Calculated properties

compound & case & method & remark & nuclear quadrupole coupling constant C_Q of ¹⁷O [MHz] & electric field gradient asymmetry parameter \\
\hline
a-InGaZnO$_4$ at a low density of 5.53 g/cm³ & O atom (of a hydroxyl; neighbours Ga at 1.94 Å (which has 4 O), Zn at 1.98 Å (4 O); H at 1.000 Å; 1.0 Å from the defect) at interstitial H (charge -1; as a hydroxyl; nearest metals Ga at 2.3 Å, Zn at 2.4 Å, Zn at 2.7 Å, Ga at 2.8 Å and In at 2.9 Å) & DFT (r2SCAN) & such values missed their lab check; a learned potential made the glass; metals trap two of the electrons, and in HSE06 such forms are almost never as stable as charge +1 & 6.49 & 0.19 \\